First-principles data

| compound | method | result |
|---|---|---|
| HoTl (110)/TiO₂ (110) (P4₂/mnm) | r2SCAN+rVV10 | shortest distance across the interface 2.17 Å; interface dipole potential -1.21 eV |
| CoGa₃ (111)/CsS (010) | r2SCAN+rVV10 | shortest distance across the interface 2.22 Å; interface dipole potential 1.10 eV |
| Pm-3m LaMg(110) on P63/mmc YCuO2(11-20) | r2SCAN+rVV10 | shortest distance across the interface 2.05 Å; interface dipole potential 1.01 eV |
| ScNi₂ (111)/Ba₂MgWO₆ (100) | r2SCAN+rVV10 | shortest distance across the interface 2.12 Å; interface dipole potential -0.81 eV |
| Fe (110)/AlPO₄ (10-10) | r2SCAN+rVV10 | shortest distance across the interface 2.01 Å |
| P-3m1 Ag2F(10-10) on Fm-3m NdN(100) | r2SCAN+rVV10 | shortest distance across the interface 2.15 Å; interface dipole potential 1.65 eV |
| Ir (110)/La₂TiO₅ (001) | r2SCAN+rVV10 | shortest distance across the interface 2.00 Å; interface dipole potential 2.11 eV |
| hexagonal YSi₂ (10-10)/TiS₃ (001) | r2SCAN+rVV10 | shortest distance across the interface 3.07 Å; interface dipole potential -0.33 eV |